Computed values

Compound & Space group & System & Method & Remark & Result \\
\hline
CaPaF6 & P321 & temperature: 300 & self-consistent phonons (a learned potential corrected by r2SCAN, on DFT's structure as the potential relaxed it when warm) & - & lowest static frequency in the superlattice at 300 K by SCPH in a potential corrected to r2SCAN -34 cm⁻¹; static frequency of the softest mode that doubles the cell at 300 K by SCPH in a potential corrected to r2SCAN -22 cm⁻¹; static frequency of the lowest optical mode at Γ at 300 K by SCPH in a potential corrected to r2SCAN -34 cm⁻¹; static frequency of the lowest optical mode at Γ, if it's polar, at 300 K by SCPH in a potential corrected to r2SCAN -34 cm⁻¹; anharmonicity σ at 300 K by SCPH in a potential corrected to r2SCAN 0.296; volume at 300 K by SCPH in a potential corrected to r2SCAN 12.99 Å³ per atom \\
Co$_2$TiSi & Fm$\bar{3}$m, no. 225 & - & r2SCAN, at 300 K with vibrations & - & volume at 300 K with vibrations by r2SCAN 11.77 Å³ per atom \\
HfZr7 & P-6m2 & - & r2SCAN & - & volume 23.4 Å³/atom \\
Li$_2$NiTiO$_4$ & P2/m, no. 10 & - & r2SCAN+U & - & largest atomic moment 1.67 μB; magnetisation 0.00 T; lead of parallel spins over the best other order -4 meV per magnetic atom \\
Nd$_{11}$Au$_4$In$_9$ & Cmmm, no. 65 & - & r2SCAN, for the best-conducting or the mean polarisation & above a zero of ε1 at 0.82 eV that is too damped to count & energy of the lowest plasmon for the best-conducting or the mean polarisation 12.37 eV \\
Ca$_2$(CN$_2$)F$_2$ & P$\bar{3}$m1, no. 164 & element: C, hole: whole & r2SCAN, with a whole hole & - & first inflection of the C K edge with a whole hole 287.7 eV; first peak of the C K edge with a whole hole 288.1 eV; cross-section at the first peak of the C K edge with a whole hole 14.015 Mb; tallest peak of the C K edge with a whole hole 288.1 eV \\
Cu$_3$GeSe$_4$ & I$\bar{4}$2m, no. 121 & - & r2SCAN+rVV10 & - & spin polarisation of the current, negative for the minority spin 0.00 %; root-mean-square Fermi velocity 3.79 10⁵ m/s; lowest plasma frequency of any direction 3.01 eV; resistivity times mean free path 22.0 10⁻¹⁶ Ω m²; resistivity times mean free path, along the best axis 21.4 10⁻¹⁶ Ω m²; resistivity times mean free path, along the worst axis 23.4 10⁻¹⁶ Ω m² \\
TiTa$_5$C$_6$ & C2/m, no. 12 & - & r2SCAN, from the optical spectrum & - & plasma energy of the free electrons 7.20 eV \\